r2SCAN+SOC gives orthorhombic HfMoGa (space group Imma) an enthalpy of formation of -0.37 eV/atom.